When a C atom (bonded to H, C and N; 2.6 Å above the adsorbate-free surface's top heavy atom) of intact adsorbed imidazole on hydroxylated monoclinic HfO2(-111), with 2.3 terminal OH and 2.3 bridging OH per nm² (coverage 0.76 per nm²) is calculated with r2SCAN on r2SCAN+rVV10 geometries, the Bader charge on C in the ground state is 0.33 e, the Bader charge of C with the core hole (hole charge included) is -0.76 e and the number of electrons gained by the adsorbate on core-hole formation from Bader analysis, which overestimates the charge transfer is 0.12.

We ran r2SCAN on r2SCAN+rVV10 geometries on a C atom (in C5H5Mg; bonded to H, 2 C and Mg; one of 5 alike) of the adsorbed product of the step O-H* + MgCp2 → O-Mg(C5H5)* + CpH on hydroxylated (0001) surface of α-Al2O3 with a bridging OH density of 15.3 nm⁻² (coverage 0.73 per nm²) (remark: the product may have lower forms) and found that its Bader charge on C in the ground state is -0.14 e, its Bader charge of C with the core hole (hole charge included) is -1.26 e and its number of electrons gained by the adsorbate on core-hole formation from Bader analysis, which overestimates the charge transfer is 0.09.

When a C atom (in C4H9S; bonded to 2 H and 2 C; one of 2 alike) of reacted BuSH (split into C4H9S (on Mo) and H (on Mo)) on Mo(110) surface with a 1/2 ML (2×1) oxygen overlayer in threefold sites (coverage 0.89 per nm²) is calculated with r2SCAN on r2SCAN+rVV10 geometries (remark: other products may be lower), the Bader charge on C in the ground state is 0.04 e and the initial-state C 1s CLS range over like atoms (max − min) is 0.32 eV.

We ran r2SCAN on r2SCAN+rVV10 geometries on a C atom (bonded to 3 H and Al; C-Al 1.95 Å) of intact adsorbed AlMe3 on clean amorphous InGaZnO4 (coverage 0.86 per nm²) (remark: one small patch, and a learned potential made the glass; at best metastable, as a reacted form is lower) and found that its Bader charge on C in the ground state is -0.74 e, its Bader charge of C with the core hole (hole charge included) is -1.34 e and its number of electrons gained by the adsorbate on core-hole formation from Bader analysis, which overestimates the charge transfer is 0.15.

We ran r2SCAN on r2SCAN+rVV10 geometries on a C atom (bonded to O, and to N and Si of the surface) of intact adsorbed CO on beta-Si3N4 (0001) (clean surface) (coverage 0.67 per nm²) (remark: the surface is metastable, as it has a lower form; less sure, as electrons probably drifted into a level that the hole pulls down) and found that its Bader charge of C with the core hole (hole charge included) is -0.02 e and its number of electrons gained by the adsorbate on core-hole formation from Bader analysis, which overestimates the charge transfer is 1.41.

We ran r2SCAN on r2SCAN+rVV10 geometries on a C atom (bonded to 2 H and 2 C; one of 2 alike) of intact adsorbed 3-hexyne on bare TiN (100) substrate (coverage 0.86 per nm²) (remark: a bond of the surface opens; the hole is probably overscreened in this small cell) and found that its Bader charge of C with the core hole (hole charge included) is -1.05 e and its number of electrons gained by the adsorbate on core-hole formation from Bader analysis, which overestimates the charge transfer is 0.56.

We ran r2SCAN on r2SCAN+rVV10 geometries on a C atom (in C12H33N4Zr; bonded to 2 H, N and C; C-N 1.48 Å, C-C 1.51 Å) of reacted Zr(NEtMe)4 (turned into C12H33N4Zr (with H from the slab, on O)) on α-quartz SiO2(0001) with 9.7 geminal silanols per nm² (coverage 0.70 per nm²) (remark: other products may be lower) and found that its Bader charge on C in the ground state is 0.36 e, its Bader charge of C with the core hole (hole charge included) is -0.77 e and its number of electrons gained by the adsorbate on core-hole formation from Bader analysis, which overestimates the charge transfer is 0.06.

We ran r2SCAN on r2SCAN+rVV10 geometries on a C atom (bonded to 2 C and S, and to Ru of the surface) of intact adsorbed PhSH on bare Ru(0001) surface (coverage 0.99 per nm²) (remark: at best metastable, as a reacted form is lower) and found that its Bader charge on C in the ground state is -0.27 e, its Bader charge of C with the core hole (hole charge included) is -1.21 e and its number of electrons gained by the adsorbate on core-hole formation from Bader analysis, which overestimates the charge transfer is 0.95.

We ran r2SCAN on r2SCAN+rVV10 geometries on a C atom (bonded to O and Mo; one of 5 alike) of intact adsorbed Mo(CO)6 on ZrO2(-111) (monoclinic, clean surface) (coverage 0.75 per nm²) and found that its Bader charge on C in the ground state is 0.95 e, its Bader charge of C with the core hole (hole charge included) is 0.44 e, its number of electrons gained by the adsorbate on core-hole formation from Bader analysis, which overestimates the charge transfer is 0.15 and its initial-state C 1s CLS range over like atoms (max − min) is 0.49 eV.

We ran r2SCAN on r2SCAN+rVV10 geometries on a C atom (bonded to 3 H and Pt, and to 2 Ru of the surface) of intact adsorbed Pt(MeCp)Me3 on bare RuAl(110) (coverage 1.00 per nm²) (remark: partly dissociated, with a bond stretched by over 18%; at best metastable, as a reacted form is lower) and found that its Bader charge on C in the ground state is -0.33 e, its Bader charge of C with the core hole (hole charge included) is -1.08 e and its number of electrons gained by the adsorbate on core-hole formation from Bader analysis, which overestimates the charge transfer is 0.71.

We ran r2SCAN on r2SCAN+rVV10 geometries on a C atom (bonded to 3 H and Al; one of 2 alike) of intact adsorbed AlHMe2 on bare Cu(111) (coverage 1.14 per nm²) and found that its Bader charge on C in the ground state is -0.71 e, its Bader charge of C with the core hole (hole charge included) is -1.37 e and its number of electrons gained by the adsorbate on core-hole formation from Bader analysis, which overestimates the charge transfer is 0.42.

When a C atom (bonded to H and 2 C, and to Ta of the surface; C-C 1.40 to 1.43 Å, C-surface Ta 2.74 Å) of intact adsorbed aniline on bare cubic TaN(100), distorted (coverage 0.65 per nm²) is calculated with r2SCAN on r2SCAN+rVV10 geometries (remark: the thin slab distorts; the surface is metastable, as it has a lower form), the Bader charge on C in the ground state is -0.26 e, the Bader charge of C with the core hole (hole charge included) is -1.27 e and the number of electrons gained by the adsorbate on core-hole formation from Bader analysis, which overestimates the charge transfer is 0.84.

When a C atom (in C5H7O2; bonded to 3 H and C; C-C 1.49 Å) of reacted acetylacetone (enol) (split into C5H7O2 (on Al and N) and H (on N)) on bare AlN(10-10) (coverage 1.08 per nm²) is calculated with r2SCAN on r2SCAN+rVV10 geometries (remark: other products may be lower), the Bader charge on C in the ground state is 0.04 e, the Bader charge of C with the core hole (hole charge included) is -1.12 e and the number of electrons gained by the adsorbate on core-hole formation from Bader analysis, which overestimates the charge transfer is 0.14.

When a C atom (in C8H10O2Ru; bonded to O and Ru, and to Rh of the surface; one of 2 alike) of the adsorbed product of the step Ru(dmbd)(CO)3 → Ru(dmbd)(CO)2* + CO* (dmbd = 2,3-dimethylbutadiene) on bare Rh(111) surface (coverage 1.01 per nm²) is calculated with r2SCAN on r2SCAN+rVV10 geometries (remark: the product may have lower forms), the Bader charge on C in the ground state is 0.87 e, the Bader charge of C with the core hole (hole charge included) is 0.20 e, the number of electrons gained by the adsorbate on core-hole formation from Bader analysis, which overestimates the charge transfer is 1.00 and the initial-state C 1s CLS range over like atoms (max − min) is 0.08 eV.

We ran r2SCAN on r2SCAN+rVV10 geometries on a C atom (in CH3; bonded to 3 H, and to Ir of the surface; one of 2 alike) of reacted GaMe3 (split into CH3Ga (on Ir) and 2 × CH3 (on Ir)) on bare Ir(111) surface (coverage 0.98 per nm²) (remark: other products may be lower) and found that its Bader charge on C in the ground state is -0.22 e, its Bader charge of C with the core hole (hole charge included) is -1.09 e, its number of electrons gained by the adsorbate on core-hole formation from Bader analysis, which overestimates the charge transfer is 0.74 and its initial-state C 1s CLS range over like atoms (max − min) is 0.06 eV.

We ran r2SCAN on r2SCAN+rVV10 geometries on a C atom (bonded to 3 H and C; one of 4 alike) of gaseous bis(1-dimethylamino-2-methyl-2-propoxo)tin (Sn(dmamp)2) (isolated molecule) and found that its Bader charge on C in the ground state is 0.03 e, its Bader charge of C with the core hole (hole charge included) is -1.07 e and its initial-state C 1s CLS range over like atoms (max − min) is 0.30 eV.